Computed values

formula	symmetry	case	functional	remark	result
RbTiSe2	C2/c	(001) surface, 5.5 Å film	GAM	doubtful: it includes the strain energy of another functional's geometry	surface energy per unit area 0.52 J/m^2
Ti3HfC2N2	P4mm, no. 99	substitutional vanadium on the Ti site (site 1 of 3), 1 out of 12	HSE06	-	near-Fermi-level density of states (DOS, window half-width ≈ 0.4 eV) 0.200 states/eV per atom; spin polarization around the Fermi energy -1.30 %; M_tot per cell 1.661 μB; largest local spin magnetic moment μ_spin 1.860 μB
NiAs-type titanium(II) selenide	P63/mmc, no. 194	-	LDA	-	near-Fermi-level density of states (DOS, window half-width ≈ 0.2 eV) 0.692 states/eV per atom; average vF 2.428 10⁵ m/s
GaAg2PdF6	P-1, no. 2	He_i (q = 0) defect, 30-atom host supercell	r2SCAN	doubtful: the average over energy may be far from the value at the Fermi level itself, and can even change the other way	near-Fermi-level density of states (DOS, window half-width ≈ 0.4 eV) 0.263 states/eV per atom